DFT results

- 2H-copper indium oxide(11-20) surface in P63/mmc, 6.6 Å film: DFT (PBE) valence band maximum below the vacuum level 4.48 eV
- Sr2Ca2AsPBr2 in I4/mmm: DFT (PBEsol) highest zone-center phonon frequency of the computed cell 237.5 1/cm, energy relative to the composition-weighted average of SrCaAsBr and SrCaPBr in their P4/mmm forms -0.125 meV per atom
- Ge4SSeTe2(010) surface in Cm, 4.0 Å film: DFT (PBEsol) valence band maximum below the vacuum level 4.59 eV
- Fe3Co(100) surface in Pmma, 5.9 Å film: DFT-LDA (remark: doubtful: it includes the strain energy of another functional's geometry) surface formation energy 3.31 J m-2
- Fe2MoNi2 in C2/m: LAK (remark: doubtful) density of states within about 0.4 eV of the Fermi energy 0.781 states/eV per atom, spin polarization near E_F -43.22 %, maximum spin magnetic moment on a single atom 2.882 μ_B
- In3GaSe3S in P3m1, Cd replacing Ga, 1 in 4: HSE03 (remark: doubtful) net μ_spin per cell 0.500 μ_B, maximum spin magnetic moment on a single atom 0.074 μ_B
- V2AlC MAX phase in P63/mmc, N substituting for C, 1 in 8: DFT-LDA density of states within about 0.4 eV of the Fermi energy 0.565 states/eV per atom
- RuNiSi in Pm, Al substituting for Ni (site 4 of 4), 1 in 8: DFT (PBEsol) density of states within about 0.4 eV of the Fermi energy 0.677 states/eV per atom